Formula & Space group & Case & Method & Remark & Result \\
\hline
4H-SiC(0001), with one H on each top Si atom, after adsorbing 2.0 O per nm² & - & removal of one surface atom as Si(g), lateral cell area of 0.98 nm² & HSE06//r2SCAN+rVV10 & not checked against measurements; a rebuilt layer, which a real surface needn't reach; an upper bound; on the hexagonally stacked one of this polytype's two terraces & ΔE$_{removal}$ at the most favorable site found, with any ligands drawn from the surface 11.62 eV \\
Ti2CN & I41/amd & Ru on C's site, an ordered alloy & PBEsol on r2SCAN geometries & not checked against measurements & defect formation energy of dissolved Ru, carbon chemical potential from diamond, Ru from its bulk 6.52 eV \\
SiCl adsorbed on Si-terminated C49-TiSi2(021) (axes a < c < b) & - & - & rev-vdW-DF2 & this method missed its lab check & formation energy (gas-phase references: SiH$_4$, HCl, H$_2$) -1.55 eV \\
reaction Al(acac)(CH3)* → Al(CH3)* + acac* on Al-terminated θ-CuAl2(001) & - & acac: acetylacetonate & r2SCAN+rVV10//rev-vdW-DF2 & the same calculation in rev-vdW-DF2 missed its lab check; the surface itself rearranges & activation energy (E$_a$) relative to the adsorbed reactant state 1.28 eV \\
the reaction CH2C(O)CHC(CH)O* + O* → CH2C(O)CHC(C)O* + OH* on Ru(10-11) & - & - & optB88-vdW//rev-vdW-DF2 & not checked against measurements & energy of reaction with all species adsorbed separately 0.24 eV \\
wurtzite AlN & P63mc & interstitial C, in the lowest form on its migration path & r2SCAN meta-GGA & a rival form or path lies close; not checked against measurements & ΔV$_{rel}$ (q = +2, E$_F$ = E$_V$) 12.8 Å³; ΔV$_{rel}$ (q = +2, E$_F$ = E$_C$) 26.3 Å³ \\
O-O dimer formed by self-trapped holes (peroxide, defect charge +2) in an amorphous oxide with cation ratio In:Ga:Zn = 3:2:1 & - & on atoms within a few Å of an O site at the top of the valence band, originally bonded to Ga at 2.01 Å, In at 2.12 Å, In at 2.12 Å, Zn at 2.15 Å, Fermi level at the conduction band minimum, against the perfect film & HSE06 (relaxed in HSE06) & a learned potential made the glass; not checked against measurements, and a related check on crystals missed; one site in one model & formation energy in charge state +2 3.53 eV \\
bare Rh(111) & - & Cl atom (in Cl4Nb; bonded to Nb) of reacted NbCl5 (split into Cl4Nb (on Rh) and Cl (on Rh)), coverage 1.01 per nm² & PBEsol ΔSCF on r2SCAN+rVV10 geometries & its lab check passed, but had no case like this; other products may be lower & Cl 2p3/2 core-level binding energy (CLBE, Fermi-level reference, aligned to one measured peak) 198.06 eV \\
non-crystalline In-Ga oxide of metal composition In:Ga = 1:1 & - & O atom (bonded to 1 In and 2 Ga; to 2 In and 2 Ga without the defect; 3.95 Å from the defect) at interstitial H (charge +1; as a hydroxyl; nearest metals Ga at 2.3 Å, Ga at 2.3 Å, Ga at 2.5 Å, Ga at 2.9 Å and In at 3.2 Å) & LAK on r2SCAN geometries & such values missed their lab check; a learned potential made the glass & ¹⁷O quadrupole coupling constant (C_Q) -3.37 MHz \\
loss of O⁻ from gaseous P(O)H⁻ to give PH & - & - & ωB97M-V//ωB97X-D3(BJ) & not checked against measurements & dissociation energy at 0 K 5.46 eV \\
a-HfO$_2$ (6.7 OH/nm²) & - & reaction O-[C6H11]* + Hf(NMe2)4 → O-Hf(NMe2)3* + [C6H11]NMe2 (Hf(NMe2)4 = tetrakis(dimethylamido)hafnium) at a full inhibitor layer of 3-hexyne (bound by hexyne + H* → C6H11*; 2.5 per nm²), less one molecule per cell,, lateral cell area: 1.19 nm² & r2SCAN+rVV10 & not checked against measurements; an unconfirmed saddle; one patch of a glass that a learned potential made & TS energy relative to separated reactants 0.06 eV; activation energy E$_a$ referenced to the adsorbed state 1.09 eV \\
SiH$_4$* → SiH$_3$* + H* on Mo(110) precovered with 3.6 Br/nm² & - & simulation cell of 1.12 nm² in the surface plane & harmonic transition-state theory on optB88-vdW//rev-vdW-DF2 & the same calculation in rev-vdW-DF2 missed its lab check on clean surfaces' barriers; an adsorbed state may be short-lived; it may split as it lands & decadic logarithm of the forward rate coefficient in s⁻¹ at 200 °C 12.4; decadic logarithm of the forward rate coefficient in s⁻¹ at 300 °C 12.5; decadic logarithm of the forward rate coefficient in s⁻¹ at 400 °C 12.5 \\
gaseous WCl5(OMe2) & - & name: pentachloro(dimethyl ether)tungsten & ωB97M-V without VV10//ωB97X-D3(BJ) & - & μ 5.44 D \\
cubic Sc2O3 & Ia-3 & Si on Sc's site, on the 24d site with 6 O neighbours at a mean 2.12 Å, with the pure elements as reservoirs & rev-vdW-DF2 with HSE06 band edges & not checked against measurements & ΔH$_f$ (E$_F$ = E$_{VBM}$ + E$_g$/2) 3.32 eV; equilibrium charge state for a mid-gap Fermi level 1 e \\
Sr$_3$Ti$_2$O$_7$:La,Na (RP structure, 2 La_Sr and 2 Na_Sr per 2 f.u.) & - & lowest arrangement found, stress-free, space group Cc, the ideal Ruddlesden-Popper cell's axes a ≤ b & DFT (PBEsol) & not checked against measurements; the cell is polar, so this may be a frozen ferroelectric's response; includes local shifts around the defects & ionic polarisation (point-charge model, formal valences) 11.9 μC cm⁻² \\
amorphous phase of In-Ga-Zn-O with 10:1:1 cation stoichiometry & - & Ga atom (with a share of the trapped electrons; neighbours O at 1.82, 1.89 and 1.89 Å; nearest metal In at 3.05 Å; 1.81 Å from the defect) at an O vacancy (charge 0; the missing O was bonded to 2 In and 1 Ga; nearest metals Ga at 1.8 Å, In at 2.1 Å, In at 2.6 Å, In at 3.1 Å and In at 3.2 Å) & HSE06 on r2SCAN geometries & such values missed their lab check; a learned potential made the glass; it may ionize in a larger cell & C_Q (e²qQ/h) of ⁷¹Ga -10.3 MHz; quadrupole asymmetry parameter η 0.38 \\
substrate-free Hf$_{0.5}$Zr$_{0.5}$O$_2$ film 6 cation layers thick, cut parallel to the (001) plane of the monoclinic P21/c crystal & - & layered Hf/Zr ordering, 2 adsorbed NH$_3$ per face, 27 Å² surface cell & r2SCAN on r2SCAN+rVV10 geometries & not checked against measurements; sensitive to the arrangement of H & unsigned vacuum potential jump ΔV$_{vac}$ between opposite faces 0.18 eV \\
cluster of 2 Ag atoms on freestanding single-layer MoS$_2$ with one S vacancy per 16 top-layer S sites & - & unreacted on the surface & HSE06+D3(BJ)//r2SCAN+rVV10 & the same calculation in r2SCAN+rVV10 missed its lab check; only one of the forms has an atom in the vacancy; a much lower form may have been missed; the flat form isn't level & energy of the heaped or upright form less the flat-lying form 1.53 eV \\
h-BN & P63/mmc & Co on B's site & r2SCAN+rVV10 & this charge state isn't settled & Bader charge of the Co atom in charge state 0 1.22 e \\
adsorbed Al(CH$_3$)BrCl on the Al-terminated γ-TiAl(110) surface & - & - & RPBE//rev-vdW-DF2 & the same calculation in rev-vdW-DF2 missed its lab check & adsorbate binding energy (negative = attractive) -0.97 eV; energy of formation from Al(s), HBr(g), CH$_4$(g), HCl(g) and H$_2$(g) -2.39 eV \\
non-crystalline InGaZnO$_4$ formed by cooling at 3 kelvin per picosecond & - & Zn atom (neighbours O at 1.94, 1.99 and 2.01 Å; H at 1.69 Å; nearest metal Zn at 2.88 Å; 1.69 Å from the defect) at interstitial H (charge -1; as H on metal; nearest metals Zn at 1.7 Å, Zn at 1.9 Å, In at 2.2 Å, Ga at 2.7 Å and Ga at 3.1 Å) & HSE06 ΔSCF on r2SCAN geometries & not checked against measurements; a learned potential made the glass; usually not the lowest form at this charge; includes a lasting rearrangement of the glass; without the cell's charged background, about 0.2 eV higher per unit of positive charge & Zn 2p BE shift vs. mean Zn BE of the defect-free film 0.11 eV \\
7-cation-layer free-standing (010) slab of C2/m θ-Al$_2$O$_3$ & - & indices based on a 11.8 × 2.9 × 5.6 Å unit cell, bare surfaces & PBEsol on r2SCAN+rVV10 geometries & not checked against measurements; it may have no barrier to the lower form; only metastable & surface formation energy (mean of both faces) 2.05 J/m2; energy relative to the bulk α (corundum, R-3c) phase 680.5 meV per cation; unsigned vacuum potential jump ΔV$_{vac}$ between opposite faces 0.00 eV \\
amorphous phase of In-Ga-Zn-O with 2:2:1 cation stoichiometry & - & O atom (bonded to 1 In, 1 Ga and 1 Zn at 1.83 to 2.13 Å), defect-free quenched configuration #5 & LAK on r2SCAN geometries & such values missed their lab check; a learned potential made the glass & ¹⁷O quadrupole coupling constant (C_Q) 3.68 MHz \\
gas-phase reaction Hf(NMe2)3(iPr-amd) → Hf(NMe2)3 + iPr-amd & - & iPr-amd: N,N'-diisopropylacetamidinato & a collision-limit estimate on PBE0-D3(BJ) & not checked against measurements & upper limit of log10 k∞ (k∞ in s⁻¹) at 200 °C -29.5; upper limit of log10 k∞ (k∞ in s⁻¹) at 300 °C -20.6; upper limit of log10 k∞ (k∞ in s⁻¹) at 400 °C -14.4 \\